Ca2TiSnO6 (P4/mmm)
functional: MACE-MPA-0 (machine-learned potential)
modulus of rigidity (Hill average): 92.15 GPa
Young's modulus E in the Hill approximation: 233.9 GPa
C11: 291.1 GPa
C12: 125.5 GPa
C13: 95.54 GPa
C33: 306.7 GPa

Hf3Si3N8 (Imm2)
functional: PET-OMat-S+D3(BJ) (machine-learned potential)
modulus of rigidity (Hill average): 47.79 GPa
Young's modulus E in the Hill approximation: 130.3 GPa
Hill-averaged Poisson ratio: 0.364
aggregate compressional wave velocity VP: 5.389 km s⁻¹
shear sound speed (polycrystalline): 2.493 km s⁻¹
Debye temperature from elastic constants: 372.7 K

Heusler Ni2ZnGe
functional: MACE-MPA-0 (machine-learned potential)
modulus of rigidity (Hill average): 18.99 GPa
Young's modulus E in the Hill approximation: 54.59 GPa
C11: 146.6 GPa
C12: 144.3 GPa
C44: 57.96 GPa
Hill-averaged Poisson ratio: 0.437

Hf2TiCN2 (P3m1)
functional: PET-OMAD-S (machine-learned potential)
modulus of rigidity (Hill average): 168.2 GPa
Young's modulus E in the Hill approximation: 410.1 GPa
C11: 453.4 GPa
C12: 125.0 GPa
C13: 150.6 GPa
C33: 430.2 GPa